compound; system; method; remark; substrate work function before coating [eV]
bare Ag(111) substrate; ordered monolayer of the carboxylic acid C7H5F9O2 (R-COOH → RCOO* + ½ H2, R = 1H,1H,2H,2H-perfluorohexyl), areal density 2.78 nm⁻², 1-molecule supercell; optB88-vdW on rev-vdW-DF2 geometries; "not checked against measurements; noisy by about 0.05 eV"; 4.79
bare Pt(111) substrate; ordered monolayer of the thiol C11H24OS (R-SH → RS* + ½ H2, R = 11-hydroxyundecyl), areal density 4.28 nm⁻², 2-molecule supercell; optB88-vdW on rev-vdW-DF2 geometries; "not checked against measurements; noisy by about 0.05 eV"; 6.00
bare Pd(111) substrate; ordered monolayer of the phosphonic acid C12H27O3P (R-PO(OH)2 → RPO3H* + ½ H2, R = dodecyl), areal density 4.36 nm⁻², 2-molecule supercell; BEEF-vdW on rev-vdW-DF2 geometries; "not checked against measurements; r2SCAN+rVV10's magnetism here may be an artefact"; 5.48
bare RuO2(110) surface; ordered monolayer of the amine C4H11N (R-NH2 → RNH2*, R = butyl), areal density 3.4 nm⁻², 2-molecule supercell; BEEF-vdW on rev-vdW-DF2 geometries; "not checked against measurements; r2SCAN+rVV10's magnetism here may be an artefact"; 5.78
bare Rh(111) substrate; ordered monolayer of the sulfonic acid C8H18O3S (R-SO3H → RSO3* + ½ H2, R = octyl), areal density 3.22 nm⁻², 1-molecule supercell; optB88-vdW on rev-vdW-DF2 geometries; "not checked against measurements; noisy by about 0.05 eV"; 5.46
bare Cu(110) substrate; ordered monolayer of the phosphonic acid C4H11O3P (R-PO(OH)2 → RPO3H* + ½ H2, R = butyl), areal density 3.72 nm⁻², 1-molecule supercell; r2SCAN+rVV10 on rev-vdW-DF2 geometries; not checked against measurements; 4.55
bare Ir(111) substrate; ordered monolayer of the phosphonic acid C12H11O3P (R-PO(OH)2 → RPO3H* + ½ H2, R = biphenyl-4-yl), areal density 4.49 nm⁻², 2-molecule supercell; r2SCAN+rVV10 on rev-vdW-DF2 geometries; not checked against measurements; 5.64
bare TiN(100) surface; ordered monolayer of C6H6O (R-OH → RO* + ½ H2, R = phenyl), areal density 3.74 nm⁻², 1-molecule supercell; optB88-vdW on rev-vdW-DF2 geometries; "not checked against measurements; noisy by about 0.05 eV"; 3.20
bare Nb(110) substrate; ordered monolayer of the carboxylic acid C7H6O2 (R-COOH → RCOO* + ½ H2, R = phenyl), areal density 4.34 nm⁻², 2-molecule supercell; optB88-vdW on rev-vdW-DF2 geometries; "not checked against measurements; noisy by about 0.05 eV"; 4.70
bare Ta(110); ordered monolayer of the thiol C7H8S (R-SH → RS* + ½ H2, R = benzyl), 4.35 molecules per nm², 2 per cell; optB88-vdW on rev-vdW-DF2 geometries; "not checked against measurements; noisy by about 0.05 eV"; 5.00
bare Al(111); ordered monolayer of the thiol C2H6S (R-SH → RS* + ½ H2, R = ethyl), 4.84 molecules per nm², 1 per cell; optB88-vdW on rev-vdW-DF2 geometries; "not checked against measurements; noisy by about 0.05 eV"; 4.26
bare Mo(110) substrate; ordered monolayer of the carboxylic acid C7H5F9O2 (R-COOH → RCOO* + ½ H2, R = 1H,1H,2H,2H-perfluorohexyl), areal density 2.38 nm⁻², 1-molecule supercell; BEEF-vdW on rev-vdW-DF2 geometries; not checked against measurements; 4.79